Calculated properties

* LiNbO2 [P63/mmc]: DD-r2SCANH with spin-orbit coupling lowest direct band-to-band transition energy minus band gap in DD-r2SCANH 0.00 eV
* ZrNH [Pnma, orthorhombic]: DFT (r2SCAN) net magnetic moment μ 0.00 Bohr magnetons per atom
* scandium gallium aluminum oxide ScGaAl₂O₆ [Pna2₁, orthorhombic]: hybrid DFT (HSE06) theoretical smallest direct gap 6.02 eV
* copper palladium oxide CuPd₃O₆ [Cmmm, orthorhombic]: r2SCAN+U net magnetic moment μ 0.00 Bohr magnetons per atom
* yttrium hafnium tantalum oxide YHfTaO₆ [P312, trigonal], (11-22) face: DFT (r2SCAN) surface energy σ 1.17 J/m2
* magnesium nickel manganese oxide Mg₆Ni₃Mn₂O₁₂ [C2, monoclinic]: r2SCAN+U net magnetic moment μ 0.26 Bohr magnetons per atom
* Sc(C₂H₃O₃N₂)(OH)F [Cc, monoclinic]: HSE06, of the electrons alone, at long wavelengths n_max − n_min 0.216, optical index n 1.589
* Lu2Si2O7 [P21/c], (010) surface: DFT (r2SCAN) surface energy σ 1.22 J/m2
* Sn₅SiO₃ [P2₁, monoclinic]: DFT-PBEsol G 22 GPa, Young's modulus (Y) 53 GPa
* tantalum niobium boride Ta₂NbB₂ [Cmmm, orthorhombic], (010) face: DFT (r2SCAN) surface energy σ 3.51 J/m2
* Nb3Tc4In2 [I4/mmm]: DFT-PBEsol E_f -0.15 eV/atom
* Ti₇O₉N₂ [C2/m, monoclinic], wavelength: 555, thickness: 200: DFT (r2SCAN) color coordinate a* 15, b* -5, CIELAB chroma 16, total solar absorptance of a smooth, flat surface 64 %, luminous transmittance in daylight (200 nm film) 10 %, hyperbolic bandwidth 0.00 eV
* LuScO3 [R-3], (02-21) surface: r2SCAN+rVV10 surface energy σ 1.78 J/m2
* TiWO4 [C2/m]: r2SCAN+rVV10 theoretical electronic band gap 0.00 eV
* iron aluminum fluoride FeAlF₆ [R-3, rhombohedral], temperature: 300: hybrid DFT (HSE06) proportion of heat-carrying phonon scattering due to 4-phonon interactions at 300 K (Peierls-Boltzmann equation, HSE06 hybrid functional) 13.0 %, thermal-conductivity-weighted median phonon mean free path at 300 K from HSE06 BTE calculations 6.5 nm
* potassium niobium telluride KNbTe₂ [P6₃/mmc, hexagonal]: DFT (r2SCAN) G 28 GPa, Young's modulus (Y) 70 GPa
* B-diniobium pentoxide [C2/c, monoclinic]: DFT (r2SCAN) net magnetic moment μ 0.00 Bohr magnetons per atom
* spinel LiTi₂O₄: DFT (r2SCAN) E_f -3.10 eV/atom
* copper osmium fluoride CuOsF₆ [P-1, triclinic], temperature: 300: Boltzmann equation in the hybrid HSE06 average fractional linewidth Γ/ω at T = 300 K from the HSE06 phonon BTE 3.57 %, relative coherence contribution to the lattice thermal conductivity at 300 K (BTE, HSE06) 7.39 %
* Zn₄GeO₆ [I-42d, tetragonal], temperature: 300, bands: hse06, carriers: electrons, doping: 19: AMSET (r2SCAN's bands fitted to HSE06's, without spin-orbit coupling) AMSET-calculated electron mobility μe at 300 K 124 cm²/Vs, electron mobility μe at 300 K along the second-highest-mobility axis (AMSET) 125 cm²/Vs, relative contribution of polar optical phonons to electron scattering in the pure crystal at 300 K 81 %, polar optical phonon scattering rate of electrons in the pure crystal at 300 K 36.9 per ps, μe (n = 10¹⁹ cm⁻³, 300 K, AMSET) 103 cm²/Vs, AMSET n-type conductivity at 300 K for n = 10¹⁹ cm⁻³ 165 S/cm
* Y₂MoRu₃ intermetallic [R-3m, rhombohedral]: DFT (r2SCAN) volume per atom 18.2 Å3/atom
* CsSbTe₄ [P2₁/c, monoclinic]: r2SCAN+rVV10 theoretical electronic band gap 1.02 eV
* Sr2AlSbO6 [Fm-3m], (210) surface: DFT (r2SCAN) surface energy σ 1.47 J/m2
* YSn intermetallic [Cmcm, orthorhombic]: DFT (r2SCAN) transport spin polarisation Pt (negative for minority spin) 0.00 %, minimum plasma energy ħω_p over all directions 2.20 eV, ωp (maximum over directions) 5.20 eV, resistivity × mean free path (ρλ) 20.1 10⁻¹⁶ Ω m², ρλ along the best axis 9.8 10⁻¹⁶ Ω m², resistivity times electron mean free path along the axis where the product is largest 51.4 10⁻¹⁶ Ω m²